DFT results

At the HSE06 hybrid DFT level, a Cd dopant on an Ag site in Zr2AuAg (I4/mmm) (1 in 8) shows a N(E) within ~0.4 eV of EF of 0.837 states/eV per atom.
At the r2SCAN meta-GGA level, a neutral O vacancy (site 4 of 4) in WTiO4 (P21) (24-atom cell) shows a mean outward displacement of first-shell atoms from the defect site of -0.005 Å and a maximum atomic displacement in the host lattice of 0.122 Å.
At the DFT-LDA level, the Pb2CdSe3(10-10) surface (P-3m1) (14.6 Å film) (remark: doubtful: it includes the strain energy of another functional's geometry) shows a surface energy of 0.53 J/m2.
According to PET-MAD-S 1.6 (machine-learned potential), ordered Sn0.25Ge0.75Se0.375Te0.625 (Pm) has a bulk modulus of 27 GPa.
At the OFR2 level, the Sn2HgBi2(001) surface (P-1) (11.5 Å film) shows a N(E) within ~0.2 eV of EF of 0.566 states/eV per atom.
At the DFT (PBEsol) level, Au4CuGa (Cmmm) shows a theoretical bandgap energy of 0.00 eV.
At the PET-OMat-S (machine-learned potential) level, Fe3CoNi6 (P21/m) shows a bulk modulus of 169 GPa.
According to DFT-LDA, ordered Mg0.4Cd0.6Se0.4Te0.6 (Imm2) (remark: doubtful: it includes the strain energy of another functional's geometry) has a ΔEf of -0.59 eV per atom.